[HSE06] NbO7Y3 (space group C2221): theoretical least direct gap = 4.74 eV, density = 5.38 g/cm³, energy above competing phases = 5 meV/atom
[the bands' velocities (r2SCAN, with PBEsol's spin-orbit correction)] B2Hf3N2 (space group R-3m), spin-orbit: if heavy: plasma energy in r2SCAN, with any correction for spin-orbit coupling = 5.27 eV
[r2SCAN with the gap of HSE06, with independent particles] chalcopyrite LiInTe2 (space group I-42d): film's extinction coefficient k at 248 nm = 1.44, film's refractive index n at 248 nm = 2.61
[r2SCAN, for the best-conducting or the mean polarisation] Cs2Au (space group Pbcn), wavelength: 1550, thickness: 10 (remark: above a zero of ε1 at 1.08 eV that is too damped to count): energy of the lowest plasmon for the best-conducting or the mean polarisation = 2.14 eV
[r2SCAN] O9P2Sb2Tl2 (space group Cm), (100) surface: surface energy = 0.1 J/m²
[r2SCAN] BaF2O3W (space group P21): electronic permittivity = 3.07, lowest optical vibration at Γ = 65 cm⁻¹, highest vibration at Γ, with the longitudinal shift = 973 cm⁻¹
[r2SCAN] β-AlCuO2: shear modulus = 44 GPa, Young's modulus = 117 GPa
[r2SCAN+D4] BiAsO3 (space group P21/c), (010) surface: surface energy = 0.3 J/m²
[r2SCANh, of the electrons alone, at long wavelengths] Bi2O4Zn (space group P42/mbc): birefringence = 0.022, refractive index = 2.173
[r2SCAN, for the best-conducting or the mean polarisation] HfN2Sc (space group R-3m), wavelength: 633, thickness: 10: energy of the lowest plasmon for the best-conducting or the mean polarisation = 2.51 eV
[r2SCAN+D4] AsGe (space group P-3m1): density = 5.08 g/cm³, energy above competing phases = 32 meV/atom; vs experimental value: AsGe (tetragonal high-pressure phase (distorted NaCl), quenched, I4mm): density = 6.1 g/cm³ (X-ray density)
[HSE06] AuLi2O4P (space group Pmn21): theoretical least direct gap = 4.61 eV, density = 5.29 g/cm³, energy above competing phases = 136 meV/atom
[r2SCAN] MoNaO2 (space group P-1), temperature: 300: lattice thermal conductivity along c at 300 K by the Boltzmann equation in r2SCAN = 8.00 W/(m K)
[r2SCAN+rVV10] Sc4SeTe4 (space group C2/m): volume = 26 Å³ per atom
[r2SCAN] Al3In4P7 (space group Imm2): magnetic moment = 0.0 μB per atom
[r2SCAN+U] Fe2K3O4 (space group Fdd2): largest atomic moment = 3.69 μB, magnetisation = 0.08 T, lead of parallel spins over the best other order = -138 meV per magnetic atom